Calculated properties

compound, space group, case, theory, remark, result
Bi3Al2Te3I2Br7, Cm, compare: mixture, BEEF-vdW against the same mixture, relaxed again to a volume 9% larger than its try's, energy in BEEF-vdW above the mixture of its competing phases 5 meV per atom
Ba3Fe2O6, I4/mmm, "double counting: following, kelvin: 600", "PBEsol+DMFT at 600 K, paramagnetic", -, paramagnet's gap by DMFT 2.0 eV; paramagnet's largest lasting local moment along one axis by DMFT 4.7 μB; largest instantaneous local moment along one axis by DMFT 4.69 μB